Q: What does PBEsol on r2SCAN+rVV10 geometries give for perovskite CaTiO3 with 1 Bi and 1 Na both substituting for Ca per 8 formula units (lowest-energy configuration found, zero stress, space group Pm, pseudocubic axes with a ≤ b ≤ c) (remark: not checked against measurements)?
A: The mean Born dynamical charge of oxygen in the a direction is -3.17 e, the average Z*bb(O) is -3.14 e and the mean cc component of the Born effective charge tensor of O is -3.10 e.

Q: What does PBEsol on r2SCAN+rVV10 geometries give for perovskite CaTiO3 with 1 Bi and 1 Li both substituting for Ca per 8 formula units (lowest-energy configuration found, zero stress, space group Pm, pseudocubic axes with a ≤ b ≤ c) (remark: not checked against measurements)?
A: The mean Born dynamical charge of oxygen in the a direction is -3.11 e, the average Z*bb(O) is -3.08 e and the mean cc component of the Born effective charge tensor of O is -2.96 e.